1. CaTlSeCl [R3m]: r²SCAN+rVV10 cell length a 4.152 angstrom, c 23.52 angstrom, calculated density 5.093 g/cm3, average distance from each atom to its closest neighbor 2.895 angstrom, average distance between Se and its 6 nearest neighbours 2.977 angstrom
2. SrIrNi [Imma]: r²SCAN heat of formation -0.18 eV/atom